Compound & Symmetry & System & Functional & Result \\
\hline
NiCoMn2 & Fm-3m & - & G0W0@PBEsol & PBEsol+G0W0 quasiparticle lifetime of electrons 2 eV above the Fermi level 4.2 fs; electron IMFP at 2 eV from PBEsol-based G0W0 1.5 nm; electron IMFP at 5 eV from PBEsol-based G0W0 0.9 nm; hole lifetime at 2 eV (G0W0 on PBEsol) 4.4 fs; hole inelastic mean free path at 2 eV (G0W0 on top of PBEsol) 0.8 nm; ratio of majority-spin to minority-spin electron inelastic mean free paths at 2 eV (G0W0 on PBEsol) 13.9 \\
Co3Mn & I4/mmm & start: PBEsol & G0W0@PBEsol & PBEsol+G0W0 quasiparticle lifetime of electrons 2 eV above the Fermi level 3.4 fs; electron IMFP at 2 eV from PBEsol-based G0W0 0.9 nm; hole lifetime at 2 eV (G0W0 on PBEsol) 2.8 fs; hole inelastic mean free path at 2 eV (G0W0 on top of PBEsol) 0.4 nm; electron IMFP at 5 eV from PBEsol-based G0W0 1.1 nm; ratio of majority-spin to minority-spin electron inelastic mean free paths at 2 eV (G0W0 on PBEsol) 34.2 \\
Rh2Fe3 & I4/mmm & - & G0W0@PBEsol & PBEsol+G0W0 quasiparticle lifetime of electrons 2 eV above the Fermi level 2.3 fs; electron IMFP at 2 eV from PBEsol-based G0W0 1.2 nm; electron IMFP at 5 eV from PBEsol-based G0W0 1.3 nm; hole lifetime at 2 eV (G0W0 on PBEsol) 4.2 fs; hole inelastic mean free path at 2 eV (G0W0 on top of PBEsol) 0.8 nm; ratio of majority-spin to minority-spin electron inelastic mean free paths at 2 eV (G0W0 on PBEsol) 28.6 \\
Ni3Fe3Mn2 & R-3m & start: PBEsol & G0W0@PBEsol & PBEsol+G0W0 quasiparticle lifetime of electrons 2 eV above the Fermi level 2.8 fs; electron IMFP at 2 eV from PBEsol-based G0W0 0.7 nm; hole lifetime at 2 eV (G0W0 on PBEsol) 2.9 fs; hole inelastic mean free path at 2 eV (G0W0 on top of PBEsol) 0.4 nm; electron IMFP at 5 eV from PBEsol-based G0W0 0.9 nm; ratio of majority-spin to minority-spin electron inelastic mean free paths at 2 eV (G0W0 on PBEsol) 35.0 \\
Mn2Ge & P-62m & start: PBEsol & G0W0@PBEsol & PBEsol+G0W0 quasiparticle lifetime of electrons 2 eV above the Fermi level 3.3 fs; electron IMFP at 2 eV from PBEsol-based G0W0 0.5 nm; hole lifetime at 2 eV (G0W0 on PBEsol) 2.6 fs; hole inelastic mean free path at 2 eV (G0W0 on top of PBEsol) 0.3 nm; electron IMFP at 5 eV from PBEsol-based G0W0 0.6 nm; ratio of majority-spin to minority-spin electron inelastic mean free paths at 2 eV (G0W0 on PBEsol) 18.0 \\
NiFe2 & Immm & - & G0W0@PBEsol & PBEsol+G0W0 quasiparticle lifetime of electrons 2 eV above the Fermi level 2.2 fs; electron IMFP at 2 eV from PBEsol-based G0W0 0.9 nm; electron IMFP at 5 eV from PBEsol-based G0W0 1.2 nm; hole lifetime at 2 eV (G0W0 on PBEsol) 2.9 fs; hole inelastic mean free path at 2 eV (G0W0 on top of PBEsol) 0.6 nm; ratio of majority-spin to minority-spin electron inelastic mean free paths at 2 eV (G0W0 on PBEsol) 27.0 \\
NiFe3 & P4/mmm & - & G0W0@PBEsol & PBEsol+G0W0 quasiparticle lifetime of electrons 2 eV above the Fermi level 2.7 fs; electron IMFP at 2 eV from PBEsol-based G0W0 0.8 nm; electron IMFP at 5 eV from PBEsol-based G0W0 1.1 nm; hole lifetime at 2 eV (G0W0 on PBEsol) 2.8 fs; hole inelastic mean free path at 2 eV (G0W0 on top of PBEsol) 0.5 nm; ratio of majority-spin to minority-spin electron inelastic mean free paths at 2 eV (G0W0 on PBEsol) 28.4 \\
CuCo3Fe8 & P4/mmm & start: PBEsol & G0W0@PBEsol & PBEsol+G0W0 quasiparticle lifetime of electrons 2 eV above the Fermi level 3.7 fs; electron IMFP at 2 eV from PBEsol-based G0W0 1.1 nm; hole lifetime at 2 eV (G0W0 on PBEsol) 4.2 fs; hole inelastic mean free path at 2 eV (G0W0 on top of PBEsol) 0.6 nm; electron IMFP at 5 eV from PBEsol-based G0W0 1.2 nm; ratio of majority-spin to minority-spin electron inelastic mean free paths at 2 eV (G0W0 on PBEsol) 31.8 \\